Nb2S3Se in P3m1, No. 156, neutral Se vacancy (site 2 of 2), supercell size: 36 atoms, reference: pure elements / r2SCAN+D3(BJ) / E_form 2.1 eV
rock-salt CdTe in Fm-3m / r2SCAN+D4 / computed bandgap energy 0.0 eV [experiment: CdTe (F-43m): band gap 1.56 eV (0 K)]
ScInN2 in Pmm2, No. 25, C-on-N substitution (site 5 of 6), C doping level: 16.7% / PBE0 (remark: doubtful) / net spin magnetic moment per cell 0.333 Bohr magnetons / maximum site-projected spin moment 0.161 Bohr magnetons
AlB2, (11-20) film, about 8 Å thick, with Mg for the outermost Al / LDA / E_vac − EF 4.5 eV